Computed values

| Formula | Method | Remark | Result |
|---|---|---|---|
| WS2 grown at 1100 °C with anion share 0.72, incorporating 34% WSe2 and 10^20.55 niobium atoms per cm³ | VASP (PBEsol with hybrid band edges) | - | log₁₀ of the valence-band hole concentration in cm⁻³ 20.55; log10 dopant solubility [cm^-3] 20.60; supersaturation of the dopant -0.0365 eV |
| SnSe grown at 350 °C (anion share 1) with K at a doping level of 10^19.05 cm⁻³ | VASP (PBEsol with hybrid band edges) | - | log₁₀ of the valence-band hole concentration in cm⁻³ 19.05; acceptor level measured from the valence-band edge 0.00335 eV; log₁₀(compensating charge density/cm⁻³) 13.29; supersaturation of the dopant 0.0865 eV |
| WS2, doped with 10^20.5 cm⁻³ Ta, grown at 850 °C with anion share 0.6 and 10^−3 bar of hydrogen, annealed at 775 °C | Our DFT code (r2SCAN) | hydrogen from H2 or its compound with the anion, whichever gives it the lower chemical potential | log₁₀ of the valence-band hole concentration in cm⁻³ 20.50; log10 dopant solubility [cm^-3] 20.65; supersaturation of the dopant -0.0970 eV |
| ZnTe doped with arsenic (10^18.3 cm⁻³) and chlorine (10^17 cm⁻³) at a growth temperature of 625 °C and an anion share of 0.8 | VASP (PBEsol with hybrid band edges) | - | log₁₀ of the valence-band hole concentration in cm⁻³ 17.97; log10 dopant solubility [cm^-3] 17.57; supersaturation of the dopant 0.247 eV |
| SnS grown at 700 °C (anion share 1) with Na at a doping level of 10^20 cm⁻³ | HSE (33% exact exchange) defect energies in mass action | - | log₁₀ of the valence-band hole concentration in cm⁻³ 20.05; log₁₀(compensating charge density/cm⁻³) 16.74; supersaturation of the dopant -0.0932 eV |
| MoTe2 grown at 650 °C (anion share 0.3) with Ta at a doping level of 10^18.5 cm⁻³ | VASP (PBEsol) | - | log₁₀ of the valence-band hole concentration in cm⁻³ 18.36; acceptor level measured from the valence-band edge 0.0616 eV; log10 dopant solubility [cm^-3] 21.00; supersaturation of the dopant -0.772 eV |
| GaSb, doped with 10^16.5 cm⁻³ Si, grown at 700 °C with anion share 0.5 | VASP (PBEsol with hybrid band edges) | - | log₁₀ of the valence-band hole concentration in cm⁻³ 18.51; log10 dopant solubility [cm^-3] 19.77; supersaturation of the dopant -0.835 eV |
| ZnTe doped with phosphorus (10^18.3 cm⁻³) and chlorine (10^17 cm⁻³) at a growth temperature of 625 °C and an anion share of 0.8 | Our DFT code (r2SCAN) | - | log₁₀ of the valence-band hole concentration in cm⁻³ 18.25; acceptor level measured from the valence-band edge 0.0447 eV; supersaturation of the dopant 0.259 eV |
| CuAlS2 (dopant: Be, doping density: 10^18/cm³, growth: 450 °C at anion share 1 and Cu share 0.75) | VASP (PBEsol with hybrid band edges) | - | log₁₀ of the valence-band hole concentration in cm⁻³ 11.53; log₁₀(compensating charge density/cm⁻³) 17.85; supersaturation of the dopant -0.0972 eV |
| SnO, doped with 10^19.55 cm⁻³ Na, grown at 270 °C with anion share 1 | VASP (PBEsol with hybrid band edges) | - | log₁₀ of the valence-band hole concentration in cm⁻³ 19.41; log₁₀(compensating charge density/cm⁻³) 13.8 |
| ZnTe doped with phosphorus (10^17 cm⁻³) and sulfur (10^17.5 cm⁻³) at a growth temperature of 900 °C and an anion share of 0.1 | VASP (PBEsol) | - | log₁₀ of the valence-band hole concentration in cm⁻³ 18.01; log₁₀(compensating charge density/cm⁻³) 13.99; supersaturation of the dopant -0.730 eV |
| WS2–MoS2 alloy (5% MoS2) doped with Ta to 10^20.6 cm⁻³, grown at 800 °C, anion share 1 and a hydrogen partial pressure of 10^−4 bar, with a post-growth anneal at 675 °C | VASP (PBEsol) | hydrogen from H2 or its compound with the anion, whichever gives it the lower chemical potential | log₁₀ of the valence-band hole concentration in cm⁻³ 20.60; acceptor level measured from the valence-band edge 0.109 eV; supersaturation of the dopant 0.113 eV |